DFT results

Crystal & Space group & Case & Theory & Remark & Result \\
\hline
trigonal W3VS7Te & P3m1 & Ga(W) defect (site 1 of 3), substitution level 1/12 & PET-OMat-S (machine-learned potential) & doubtful: it includes the strain energy of another functional's geometry & substitution energy 3.9 eV \\
monoclinic UCuO4 & P21/c & - & MACE-MPA-0 (machine-learned potential) & - & volume 13 Å³/atom \\
trigonal Ba3ScTi2O9 & P-3m1 & neutral Vac(Ti) defect, 30-site supercell & PBEsol & - & density of states within about 0.4 eV of the Fermi level 0.272 states/eV per atom; spin polarisation near the Fermi level -42.35 %; net spin moment of the cell 5.976 μB; largest spin moment on one atom 0.899 μB \\
rhombohedral Li7TaO6 & R3 & Na(Li) defect (site 2 of 3), substitution level 1/14 & vdW-DF3-opt1 & doubtful: it includes the strain energy of another functional's geometry & substitution energy 1.4 eV \\
orthorhombic TiTaNi2Al2Si2 & Pmm2 & - & optB86b-vdW & doubtful: the cell and its end members may not have kept one structure & energy of mixing from TiTaNi2Al4 and TiTaNi2Si4 in the Pmm2 structure 24.06 meV/atom \\
Hf3Fe2In & P4/mmm & - & HSE06 & - & computed band gap 0.0 eV \\
triclinic Pb5CdSe3Te3 & P1 & Bi(Te) defect (next to 1 Cd and 5 Pb), substitution level 1/6 & r2SCAN & - & substitution energy 1.8 eV \\
Hg2Zn3S4Se & I-4m2 & - & HSE06 & - & computed smallest direct gap 1.631 eV \\
rhombohedral Ta2CSb2 & R-3m & two-dimensional structure, 2 ML & HSE06+D3(BJ) & doubtful & work function 4.4 eV \\
Ir2ZnAl & - & slab model of the (110) surface, ≈13-Å-thick layer & r2SCAN & - & work function 5.0 eV \\
orthorhombic P4N6O & Pnnm & (010) slab, film 3.4 angstroms in thickness & TASK & - & electron affinity 4.3 eV \\
triclinic ZnAs2F12 & P-1 & two-dimensional structure, 2 ML & LDA & - & computed smallest direct gap 4.119 eV \\
FePdTe4 & P2/m & - & PBEsol & - & lattice constant a 5.321 Å; lattice constant b 3.807 Å; lattice constant c 6.798 Å; density 8.115 g/cm³; mean distance to the nearest neighbour 2.549 Å; mean distance from Pd to its 6 nearest neighbours 2.691 Å \\
tetragonal Sr2SnO4 & P42/ncm & Te(Sn) defect, substitution level 1/4 & r2SCAN & doubtful & substitution energy 3.7 eV \\
monoclinic Ga4Al5InP4Sb6 & Cm & - & PET-OMat-S (machine-learned potential) & - & volume 27 Å³/atom \\
tetragonal TiPd7 & I4/mmm & - & GFN1-xTB (tight binding) & - & volume 15 Å³/atom \\
rhombohedral Li2CaAg2As2 & R-3m & (10-11) slab, film 7.5 angstroms in thickness & PBEsol & - & computed band gap 0.3 eV \\
monoclinic Ti4Co5Ir3 & Pm & - & PBEsol & - & formation energy -0.5 eV/atom \\
cubic BaSrTaNbO6 & F-43m & - & HSEsol & - & computed band gap 0.0 eV \\
trigonal SrMnTeO6 & P312 & neutral Sr(i) defect, supercell size: 27 atoms, reference: pure elements & r2SCAN+rVV10 & - & formation energy -2.4 eV \\
trigonal In6P2As3Sb & P3m1 & neutral Vac(In) defect (site 4 of 6), supercell size: 36 atoms, reference: pure elements & PBEsol & - & formation energy 0.3 eV \\
orthorhombic In5PAsSb3 & Imm2 & (010) slab, film 4.5 angstroms in thickness & r2SCAN & - & computed band gap 1.0 eV \\
monoclinic CaBi2O4 & C2/m & - & PBEsol & - & formation energy -1.8 eV/atom \\
Sb6S4Te5 & - & two-dimensional structure & LDA & doubtful & electron affinity 4.6 eV \\
orthorhombic V3Pd5 & Cmmm & Nb(V) defect (next to 8 Pd and 4 V), substitution level 1/12 & LDA (VWN) & - & density of states within about 0.4 eV of the Fermi level 1.124 states/eV per atom \\
cubic MgYAu2 & Fm-3m & In(Au) defect, substitution level 1/16 & r2SCAN & - & density of states within about 0.4 eV of the Fermi level 0.486 states/eV per atom \\
triclinic Na3Cu3P2Se4S4 & P1 & - & PET-OMat-S+D3(BJ) (machine-learned potential) & - & volume 21 Å³/atom \\
BaCo2P2O8 & R-3 & neutral P-on-Co antisite, 52-atom cell & HSE12s & doubtful: the cells may differ in a second way, such as a distortion that only some of them made, so their differences needn't come from the stated change & computed widest gap near the Fermi level 2.450 eV \\
Ti5V7 & P-3m1 & (10-10) surface, 4.3 Å film & PBEsol & - & density of states within about 0.2 eV of the Fermi level 1.687 states/eV per atom \\
monoclinic SbGaTe3 & P21/m & two-dimensional structure, 1L nanosheet & r2SCAN+D3(BJ) & - & electron affinity 4.5 eV \\
Pt2Cu3 & C2/m & neutral B interstitial, 30-atom cell & HSEsol & - & density of states within about 0.4 eV of the Fermi level 0.322 states/eV per atom \\
monoclinic NbPt7 & C2/m & neutral Nb(Pt) defect (next to 2 Nb and 10 Pt), 32-atom supercell, Pt-rich conditions & MACE-MPA-0 (machine-learned potential) & - & formation energy 1.5 eV \\